Computed values

Formula  Case  Method  Remark  Result
clean TiN(100)  WCl5 adsorbed on a full inhibitor layer of aniline (bound by aniline → C6H6N* + ½ H2; 4.5 per nm²), 1.78 nm² cell  transition-state theory on rev-vdW-DF2//r2SCAN+rVV10  not checked against measurements; its electronic state is in doubt; the adsorbed precursor is ionized, so this holds only at about one per cell; with estimated vibrations  Arrhenius activation energy of molecular desorption (400 °C) 0.54 eV; log10 of the rate constant of molecular desorption in s⁻¹ (250 °C) 11.7; log10 of the rate constant of molecular desorption in s⁻¹ (400 °C) 12.9
wz-GaN:Mg,Zr with 8.33% Mg and 8.33% Zr as percentages of all cation sites  stress-free, one quasi-random Ga40Mg4Zr4N48 cell  PBEsol  not checked against measurements  longitudinal sound speed along c at open circuit 7.42 km/s
amorphous phase of InGaZnO4 (3 K/ps quench)  Ga atom (bonded to 4 O at 1.83 to 1.88 Å), defect-free, quenched sample 5  LAK on r2SCAN geometries  such values missed their lab check; a learned potential made the glass  quadrupole coupling C_Q of ⁷¹Ga 12.2 MHz
hydroxylated α-Al2O3(0001) with a bridging OH density of 15.3 nm⁻²  band of the O-H stretch of hydrogen-bonded OH bonded to two Al (the 4th highest in wavenumber of 4 such; one mode per cell) at the reacting site before the step O-H* + O-MoF5* → (O)2MoF4* + HF (earlier: MoF6 binds at O-H and loses F as HF), 1.4 nm² cell  r2SCAN+rVV10  -  mean length of the stretching bonds 0.973 Å; Cartesian force constant between the bond's two atoms (along the bond) 44.0 eV/Å²; hydrogen-bond length from H to O 2.07 Å
surface reaction CCHCHCHC(C)CHC(ads) + O(ads) → CCHC(C)CHCHCC(ads) + OH(ads) on Ru(0001)  -  harmonic transition-state theory on optB88-vdW//rev-vdW-DF2  the same calculation in rev-vdW-DF2 missed its lab check on barriers  log10 of the forward rate constant in s⁻¹ (200 °C, per site at unit coverages) -6.5; log10 of the forward rate constant in s⁻¹ (300 °C, per site at unit coverages) -3.0; log10 of the forward rate constant in s⁻¹ (400 °C, per site at unit coverages) -0.5; log10 of the backward rate constant in s⁻¹ (300 °C, per site at unit coverages) 6.2
(Ga, Ta) co-doped rutile TiO2 with 3 Ga and 3 Ta on Ti sites in 8 formula units  one quasi-random cell, stress-free, space group Imm2, the ideal rutile cell's axes a ≤ b, single domain at 0 K and fixed strain  r2SCAN+rVV10 with PBEsol's Born charges and ε∞  this method missed its lab check; undoped rutile TiO2 comes out much too soft  lowest principal static permittivity 31.3; middle principal static permittivity 45.9; highest principal static permittivity 62.1
Mo(NH3)Cl2* → Mo(HCl)(NH2)Cl* on the Mo/N-terminated β-Mo2N(001) surface  -  RPBE//rev-vdW-DF2  -  activation barrier from the adsorbed reactant 1.72 eV
fluorinated monoclinic HfO2(001) surface with 7.6 bridging F atoms per nm²  surface Hf atom (bonded to 5 O and 2 F; 1.4 Å below the surface's top heavy atom; one of 4 alike)  r2SCAN ΔSCF on r2SCAN+rVV10 geometries  its lab check passed, but had no case like this; one of several forms of this termination; the surface is metastable, as it has a lower form; less sure for a transition metal in a compound  core-level Hf 4f7/2 binding-energy shift (relative to the substrate's own line) 0.31 eV; initial-state part of the Hf 4f7/2 shift (relative to the substrate's own line) 0.01 eV; final-state (screening) part of the Hf 4f7/2 shift (relative to the substrate's own line) 0.30 eV